| Crystal | Symmetry | Case | Theory | Mean separation ⟨d⟩ between aluminum and its 4 closest neighbors [angstrom] |
|---|---|---|---|---|
| Al3P2As | Cm | - | PBEsol | 2.399 |
| Al2Ga2P3As | Amm2 | 1 + 1 superlattice | PBE | 2.405 |